{"compound": "Pr3Zn11", "space_group": "Immm", "method": "r2SCAN meta-GGA", "nearest neighbours (Zn–Zn) [Å]": 2.50, "nearest neighbours (Pr–Zn) [Å]": 3.07}
{"compound": "orthorhombic PtFe3", "space_group": "#47", "method": "r2SCAN meta-GGA", "magnetisation [T]": 2.08, "spin polarisation at Fermi level [%]": -55, "experiment": "PtFe3 (Cu3Au (L1_2) type, ordered, Pm-3m): saturation moment per atom 2.2 μB (extrapolated to 0 K, magnetization)"}
{"compound": "tetragonal AgIrSrGe", "space_group": "#129", "method": "r2SCAN meta-GGA", "field gradient Vzz (Sr) [×10²¹ V/m²]": -5.56, "field gradient's asymmetry (Sr)": 0.00, "quadrupole coupling size (Sr) [MHz]": 41.0, "highest NQR line (Sr) [MHz]": 6.83, "field gradient Vzz (Ag) [×10²¹ V/m²]": 13.6, "field gradient's asymmetry (Ag)": 0.00}
{"compound": "V2OBr3", "space_group": "P21/m", "method": "r2SCAN+U+rVV10", "volume [Å³/atom]": 22}
{"compound": "Cs2Mg2BiP", "space_group": "P4mm", "method": "r2SCAN+rVV10 shifted to the HSE06 gap", "refractive index at 589 nm (across c)": 3.12, "refractive index at 589 nm (along c)": 3.05}
{"compound": "orthorhombic Ga3Ir5", "space_group": "#65", "method": "r2SCAN meta-GGA", "permittivity at 633 nm (ε1)": -0.64, "permittivity at 633 nm (ε2)": 21}
{"compound": "CaPd4Ag", "space_group": "F-43m", "method": "r2SCAN meta-GGA", "electrons per atom (filled shells, Pd 4d)": 9.4, "band centre from the Fermi level (filled shells, Pd 4d) [eV]": -2.63, "electrons per atom (filled shells, Ag 4d)": 9.9, "band centre from the Fermi level (filled shells, Ag 4d) [eV]": -4.22}
{"compound": "hexagonal NbSnSe2", "space_group": "#194", "method": "r2SCAN meta-GGA", "volume [Å³/atom]": 24}